Simulation summary

YAu2Al4Si (P4/nmm), In substituting for Au (5-fold site), 1 in 8 | DFT-r2SCAN | lattice constant a 5.973 Å | lattice constant c 8.387 Å | mean distance from the doped site to its 5 nearest neighbours 2.688 Å | change in volume per atom 1.504 %
Ti₃Co₂Al₃ intermetallic (P-62m) | DFT-PBEsol | formation energy -0.49 eV per atom
titanium gallium nitride (Ti₄GaN₂) (Cmcm) | DFT-r2SCAN | formation energy -1.38 eV per atom
Si₇Ge₄Sn₃ (Cm), neutral missing Sn atom (next to 3 Si and 1 Sn), 42-atom supercell | DFT-HSE06 | computed gap between filled and empty levels 0.000 eV
manganese oxide (Mn₂O₃) (Ia-3), neutral missing O atom, 40-atom supercell | PBEsol+SOC | net spin moment of the cell 63.97 μB | largest spin moment on one atom 3.862 μB | largest orbital moment on one atom, in size 0.020 μB
In2Ga3PAs4 (Imm2), (100) surface, 8.2 Å film | DFT-HSE06 | mean distance to the nearest neighbour 2.446 Å | distance between the film's outermost nuclei 6.665 Å | shortest distance between two atoms 2.339 Å
B1 HfN, Pt-on-Hf substitution, 1 out of 16 | r2SCAN+SOC (remark: doubtful: it includes the strain energy of another functional's geometry) | substitution energy 4.93 eV
HfCoPtIn (R3m), Hg substituting for In, 1 in 8 | HSE12s | density of states within about 0.4 eV of the Fermi level 0.227 states/eV per atom | net spin moment of the cell 0.032 μB | largest spin moment on one atom 1.957 μB
indium gallium aluminum nitride (InGaAlN₃) (Cc) | MACE-MPA-0 (machine-learned potential) | shear modulus (Hill average) 86.89 GPa | Young's modulus (Hill average) 219.9 GPa | Poisson's ratio (Hill average) 0.266 | Vickers hardness (empirical estimate) 13.12 GPa
V₈W intermetallic (I4/mmm), (101) surface plane, 11.3-Å-thick slab | DFT-HSE06 | work function 3.81 eV
beryllium zinc tin arsenide (BeZnSn₂As₄) (I-42m) | PET-MAD-S 1.6 (machine-learned potential) | volume 23.8 Å³ per atom
AuCu2InSn4 (P-3m1), (11-20) surface, 10.8 Å film | DFT (LDA) (remark: doubtful: it includes the strain energy of another functional's geometry) | surface energy 0.87 J/m²
nickel germanide (Ni₂Ge) (P6₃/mmc), Cd-on-Ge substitution, 1 out of 12 | vdW-DF2 | density of states within about 0.4 eV of the Fermi level 0.566 states/eV per atom
HfTa₅W₆ intermetallic (C2/m), neutral N interstitial defect, 24-atom supercell | DFT-PBEsol | density of states within about 0.4 eV of the Fermi level 0.686 states/eV per atom
HfPdGa₂ intermetallic (Pnma), (100) surface plane, 16.3-Å-thick slab | PET-MAD-S 1.6 (machine-learned potential) | surface energy 1.79 J/m²
platinum zinc lead antimonide (Pt₆Zn₂PbSb₃) (Pm) | SevenNet-l3i5 (machine-learned potential) | bulk modulus 101 GPa